Calculated properties

A Zn atom (bonded to 3 O and 1 H; to 4 O without the defect; 2.14 Å from the defect) at an O vacancy holding one H (charge +1; as H on metal; the missing O was bonded to 1 Ga and 3 Zn; nearest metals Ga at 1.7 Å, Zn at 2.0 Å, Zn at 2.3 Å, Zn at 2.6 Å and Ga at 3.8 Å) in amorphous InGaZnO4 with a low mass density of 4.75 g cm⁻³ was studied in DFT (r2SCAN) (remark: such values missed their lab check; a learned potential made the glass), where its quadrupole coupling C_Q of ⁶⁷Zn equals 43.5 MHz and its field-gradient asymmetry η equals 0.61.